When Ba3BO3P (P6_3/mmc, no. 194) is calculated with r2SCAN+rVV10, the crystallographic density D_x is 4.73 g/cc, the formation energy ΔE_cp relative to the most competing phases is -35 meV atom⁻¹ and the cohesive energy per atom is 5.68 eV atom⁻¹.